Computed values

r2SCAN gives Ga₂LiSbO₆ in R3, #146 a volume of 10.1 Å³ per atom.